DFT results

According to DD-PBE0 on HSE06 geometries, the (Fe_Ga–H_i) defect complex in gallium(III) nitride (charge 0, spin 2, about Cs symmetry, nucleus: Ga with 4 N at 1.92 to 1.96 Å, 3.25 Å from the atom with the most spin, mean of 2 alike) (remark: the isotropic part lacks core polarization) has an isotropic ⁶⁹Ga hyperfine coupling a of 17.0 MHz and an axial ⁶⁹Ga hyperfine coupling b (A∥ = a + 2b) of 1.25 MHz.